rev-vdW-DF2//r²SCAN+rVV10 run on initially bare 4H-SiC(11-20) after adsorption of 11.2 F per nm², removal of one surface atom as CF4(g), surface unit cell of 1.07 nm² (remark: not checked against measurements; a rebuilt layer, which a real surface needn't reach; an upper bound) finished: lowest removal energy found among the sites, with any ligands supplied by the surface = 8.66 eV
HSE06//r²SCAN+rVV10 run on rearranged form of hydroxylated tetragonal SrTiO3(001), SrO-ended, with OH that bridge two Sr and lattice OH, after adsorbing 1.7 HF per nm², removal of one surface atom as SrF2(g), 1.21 nm² cell (remark: not checked against measurements; an upper bound) finished: lowest removal energy found among the sites, with any ligands supplied by the surface = 3.82 eV
r²SCAN+rVV10 run on Ge(100)-(2×1), with one H on each dimer atom, after replacing 6.3 H per nm² by F, removal of one surface atom as GeF2(g), 1.28 nm² cell (remark: not checked against measurements; an upper bound) finished: lowest removal energy found among the sites, with any ligands supplied by the surface = 2.93 eV
RPBE//r²SCAN+rVV10 run on clean Pd(111) surface after uptake of 7.6 Cl atoms/nm², removal of one surface atom as PdCl2(g), surface unit cell of 0.79 nm² (remark: not checked against measurements; an upper bound; its electronic state is in doubt; r2SCAN+rVV10's magnetism here may be an artefact) finished: lowest removal energy found among the sites, with any ligands supplied by the surface = 1.17 eV
HSE06//r²SCAN+rVV10 run on initially bare Si(100), with buckled dimers (p(2×2)), after adsorbing 13.5 I per nm², removal of one surface atom as SiI3(g), 1.18 nm² cell (remark: not checked against measurements; a rebuilt layer, which a real surface needn't reach; an upper bound) finished: lowest removal energy found among the sites, with any ligands supplied by the surface = 0.20 eV
HSE06//r²SCAN+rVV10 run on GaN(0001) surface precovered with 3/4 ML NH2 and 1/4 ML NH3 atop Ga, with 5.7 HCl per nm² then adsorbed, removal of one surface atom as GaCl3(g), surface unit cell of 1.05 nm² (remark: not checked against measurements; a rebuilt layer, which a real surface needn't reach; an upper bound; the polar slab has an unscreened field) finished: lowest removal energy found among the sites, with any ligands supplied by the surface = 2.66 eV
HSE06//r²SCAN+rVV10 run on diamond(111) surface, 1 ML H (one per top C atom), removal of one surface atom as CH(g), surface unit cell of 0.88 nm² (remark: not checked against measurements; an upper bound) finished: lowest removal energy found among the sites, with any ligands supplied by the surface = 11.79 eV
RPBE//r²SCAN+rVV10 run on InP(110) slab, initially bare, with N surface coverage of 2.7 atoms per square nanometre, removal of one surface atom as In(g), surface unit cell of 1.47 nm² (remark: not checked against measurements; a rebuilt layer, which a real surface needn't reach; an upper bound) finished: lowest removal energy found among the sites, with any ligands supplied by the surface = 3.18 eV
rev-vdW-DF2//r²SCAN+rVV10 run on clean Ag(111) surface after uptake of 10.4 H atoms/nm², removal of one surface atom as AgH(g), surface unit cell of 0.86 nm² (remark: not checked against measurements; an upper bound) finished: lowest removal energy found among the sites, with any ligands supplied by the surface = 2.94 eV
r²SCAN+rVV10 run on initially bare Au(111), after adsorbing 6.9 F per nm², removal of one surface atom as Au(g), 0.87 nm² cell (remark: not checked against measurements; a rebuilt layer, which a real surface needn't reach; an upper bound) finished: lowest removal energy found among the sites, with any ligands supplied by the surface = 4.09 eV
r²SCAN+rVV10 run on a-SiO2 with free OH groups (restructured, HF uptake of 5.5 molecules nm⁻²), removal of one surface atom as SiF4(g), surface unit cell of 1.45 nm² (remark: not checked against measurements; a rebuilt layer, which a real surface needn't reach; an upper bound; one patch of a glass that a learned potential made) finished: lowest removal energy found among the sites, with any ligands supplied by the surface = 1.57 eV
rev-vdW-DF2//r²SCAN+rVV10 run on clean Ir(100) surface after uptake of 10.2 Br atoms/nm², removal of one surface atom as IrBr(g), surface unit cell of 1.18 nm² (remark: not checked against measurements; an upper bound) finished: lowest removal energy found among the sites, with any ligands supplied by the surface = 6.90 eV
rev-vdW-DF2//r²SCAN+rVV10 run on H-terminated Si0.5Ge0.5(100)-(2×1) (one H per dimer atom) after adsorption of 19.6 O atoms/nm², removal of one surface atom as GeH2(g), surface unit cell of 1.23 nm² (remark: not checked against measurements; a rebuilt layer, which a real surface needn't reach; an upper bound; one random arrangement of the alloy) finished: lowest removal energy found among the sites, with any ligands supplied by the surface = 2.81 eV
r²SCAN+rVV10 run on clean Nb(110) surface after uptake of 9.8 I atoms/nm², removal of one surface atom as NbI3(g), surface unit cell of 0.92 nm² (remark: not checked against measurements; a rebuilt layer, which a real surface needn't reach; an upper bound) finished: lowest removal energy found among the sites, with any ligands supplied by the surface = 3.08 eV
RPBE//r²SCAN+rVV10 run on clean Rh(111) surface after uptake of 5.4 I atoms/nm², removal of one surface atom as RhI3(g), surface unit cell of 0.75 nm² (remark: not checked against measurements; an upper bound; r2SCAN+rVV10's magnetism here may be an artefact) finished: lowest removal energy found among the sites, with any ligands supplied by the surface = 5.93 eV
rev-vdW-DF2//r²SCAN+rVV10 run on initially clean β-Si3N4(10-10) with 3.0 H/nm² adsorbed, removal of one surface atom as NH3(g), surface unit cell of 1.32 nm² (remark: not checked against measurements; a rebuilt layer, which a real surface needn't reach; an upper bound) finished: lowest removal energy found among the sites, with any ligands supplied by the surface = 5.03 eV
RPBE//r²SCAN+rVV10 run on initially bare CoSi2(111), ending in a Si-Co-Si trilayer, after adsorbing 12.8 S per nm², removal of one surface atom as SiS(g), 1.10 nm² cell (remark: not checked against measurements; a rebuilt layer, which a real surface needn't reach; an upper bound) finished: lowest removal energy found among the sites, with any ligands supplied by the surface = 2.25 eV
rev-vdW-DF2//r²SCAN+rVV10 run on initially bare Mo(100), after adsorbing 2.5 Br per nm², removal of one surface atom as Mo(g), 0.79 nm² cell (remark: not checked against measurements; an upper bound; r2SCAN+rVV10's magnetism here may be an artefact) finished: lowest removal energy found among the sites, with any ligands supplied by the surface = 7.25 eV
rev-vdW-DF2//r²SCAN+rVV10 run on rearranged form of fluorinated α-Al2O3(1-102), with terminal F and bridging F, after replacing 3.3 O per nm² by 2 F each, removal of one surface atom as AlF3(g), surface unit cell of 1.22 nm² (remark: not checked against measurements; a rebuilt layer, which a real surface needn't reach; an upper bound) finished: lowest removal energy found among the sites, with any ligands supplied by the surface = 2.98 eV
rev-vdW-DF2//r²SCAN+rVV10 run on ZrN(100) slab, initially bare, with Br surface coverage of 1.2 atoms per square nanometre, removal of one surface atom as ZrBr(g), surface unit cell of 0.84 nm² (remark: not checked against measurements; an upper bound) finished: lowest removal energy found among the sites, with any ligands supplied by the surface = 9.08 eV